crystal	symmetry	theory	result
tetragonal TaCoGa₅	P4/mmm	DFT-r2SCAN	stiffness matrix element C11 201 GPa; stiffness matrix element C12 92.2 GPa; stiffness matrix element C13 105 GPa; stiffness matrix element C33 231 GPa; stiffness matrix element C44 56.4 GPa; stiffness matrix element C66 42.4 GPa
orthorhombic CaAgAsO₄	Cmcm	DFT-r2SCAN	stiffness matrix element C11 147 GPa; stiffness matrix element C12 51.5 GPa; stiffness matrix element C13 57.9 GPa; stiffness matrix element C22 174 GPa; stiffness matrix element C23 83.1 GPa; stiffness matrix element C33 169 GPa
monoclinic In₂SnGeTe₄	P2/m	r²SCAN+rVV10	stiffness matrix element C46 10.3 GPa
tetragonal erbium pyrogermanate	-	DFT-r2SCAN	stiffness matrix element C11 282 GPa; stiffness matrix element C12 95.4 GPa; stiffness matrix element C13 89.2 GPa; stiffness matrix element C33 297 GPa; stiffness matrix element C44 47.9 GPa; stiffness matrix element C66 59.3 GPa
Sr2Ge2S5	P21/c	DFT-r2SCAN	stiffness matrix element C44 24.7 GPa; stiffness matrix element C55 28.7 GPa; stiffness matrix element C66 18.2 GPa; stiffness matrix element C15 -0.8 GPa; stiffness matrix element C25 -0.5 GPa; stiffness matrix element C35 4.5 GPa
Ca2NiPtO6	P21/c	r²SCAN+U	stiffness matrix element C11 207 GPa; stiffness matrix element C12 110 GPa; stiffness matrix element C13 106 GPa; stiffness matrix element C22 216 GPa; stiffness matrix element C23 112 GPa; stiffness matrix element C33 204 GPa
orthorhombic SrRhAs₂	Cmcm	DFT-r2SCAN	stiffness matrix element C11 119 GPa; stiffness matrix element C12 54.1 GPa; stiffness matrix element C13 63.8 GPa; stiffness matrix element C22 141 GPa; stiffness matrix element C23 65.9 GPa; stiffness matrix element C33 136 GPa
monoclinic Hf₄C₂N	C2/m	DFT-r2SCAN	stiffness matrix element C11 370 GPa; stiffness matrix element C12 113 GPa; stiffness matrix element C13 127 GPa; stiffness matrix element C22 435 GPa; stiffness matrix element C23 88.9 GPa; stiffness matrix element C33 393 GPa
LiRuGa2	Fm-3m	DFT-r2SCAN	stiffness matrix element C11 151 GPa; stiffness matrix element C12 123 GPa; stiffness matrix element C44 97.5 GPa
monoclinic Dy₂CoGe₂	C2/m	DFT-r2SCAN	stiffness matrix element C44 61.7 GPa; stiffness matrix element C55 49.7 GPa; stiffness matrix element C66 71.3 GPa; stiffness matrix element C15 -2.8 GPa; stiffness matrix element C25 0.1 GPa; stiffness matrix element C35 6.4 GPa
orthorhombic K₂PdSe₂	Immm	r²SCAN+rVV10	stiffness matrix element C44 15.6 GPa; stiffness matrix element C55 7.9 GPa; stiffness matrix element C66 24.9 GPa
monoclinic CoNiSn₂	P2/m	DFT-r2SCAN	stiffness matrix element C11 192 GPa; stiffness matrix element C12 53.7 GPa; stiffness matrix element C13 90.7 GPa; stiffness matrix element C22 233 GPa; stiffness matrix element C23 67.7 GPa; stiffness matrix element C33 207 GPa
monoclinic Y₄SnSbSe₂	P2/m	r²SCAN+rVV10	stiffness matrix element C46 19.6 GPa
tetragonal Ba₂NiPdN	P4/mmm	DFT-r2SCAN	stiffness matrix element C11 109 GPa; stiffness matrix element C12 34.0 GPa; stiffness matrix element C13 26.2 GPa; stiffness matrix element C33 214 GPa; stiffness matrix element C44 15.6 GPa; stiffness matrix element C66 26.0 GPa
BaCu(SeO3)2	P21/c	DFT-r2SCAN	stiffness matrix element C44 26.0 GPa; stiffness matrix element C55 23.2 GPa; stiffness matrix element C66 25.5 GPa; stiffness matrix element C15 -4.3 GPa; stiffness matrix element C25 4.8 GPa; stiffness matrix element C35 -9.3 GPa
hexagonal Sr₂CuAuAs₂	P6̄m2	DFT-r2SCAN	stiffness matrix element C11 144 GPa; stiffness matrix element C12 55.9 GPa; stiffness matrix element C13 27.5 GPa; stiffness matrix element C33 86.3 GPa; stiffness matrix element C44 32.8 GPa
monoclinic Hg₃ZrS₂Cl₆	P2₁/c	r²SCAN+rVV10	stiffness matrix element C46 -4.3 GPa
YPd2In2	P21/m	DFT-r2SCAN	stiffness matrix element C11 179 GPa; stiffness matrix element C12 65.7 GPa; stiffness matrix element C13 65.2 GPa; stiffness matrix element C22 150 GPa; stiffness matrix element C23 74.2 GPa; stiffness matrix element C33 136 GPa
monoclinic BaCoTeO₆	C2	r²SCAN+U	stiffness matrix element C46 -18.1 GPa
NaTi2O4	Pnma	r²SCAN+U	stiffness matrix element C44 90.9 GPa; stiffness matrix element C55 77.4 GPa; stiffness matrix element C66 77.0 GPa
monoclinic PdSnP	P2₁/c	DFT-r2SCAN	stiffness matrix element C46 -1.3 GPa
monoclinic AgZnGaTe₃	Cm	r²SCAN+rVV10	stiffness matrix element C11 86.1 GPa; stiffness matrix element C12 29.1 GPa; stiffness matrix element C13 36.2 GPa; stiffness matrix element C22 77.3 GPa; stiffness matrix element C23 38.3 GPa; stiffness matrix element C33 78.4 GPa
monoclinic ScSbSe₃	P2₁/m	r²SCAN+rVV10	stiffness matrix element C11 83.6 GPa; stiffness matrix element C12 24.4 GPa; stiffness matrix element C13 17.6 GPa; stiffness matrix element C22 87.7 GPa; stiffness matrix element C23 16.3 GPa; stiffness matrix element C33 37.6 GPa
tetragonal Fe₂Ni₉Au	P4/mmm	DFT-r2SCAN	stiffness matrix element C11 283 GPa; stiffness matrix element C12 171 GPa; stiffness matrix element C13 165 GPa; stiffness matrix element C33 283 GPa; stiffness matrix element C44 123 GPa; stiffness matrix element C66 139 GPa